Computed values

Formula & Space group & Case & Theory & Surface energy [J m⁻²] \\
\hline
GaTiSbO$_6$ & P$\bar{4}$2$_1$m, no. 113 & (110) face & DFT (r2SCAN) & 1.12 \\